Computed values

## LiSc2Ni (space group P4/mmm, tetragonal)
MACE-MPA-0 (machine-learned potential) results
lowest optical phonon at the zone centre (negative if imaginary): 100.6 cm⁻¹

## NbMo5 (space group P-3m1, trigonal)
PET-OMAD-S (machine-learned potential) results
lowest optical phonon at the zone centre (negative if imaginary): 179.6 cm⁻¹

## YTlB2O6 (space group R-3, rhombohedral)
MACE-MPA-0+D3(BJ) (machine-learned potential) results
lowest optical phonon at the zone centre (negative if imaginary): 96.81 cm⁻¹

## Nb4Mo3Co2 (space group P-3m1, trigonal)
DFT (PBEsol) results
lowest optical phonon at the zone centre (negative if imaginary): 104.7 cm⁻¹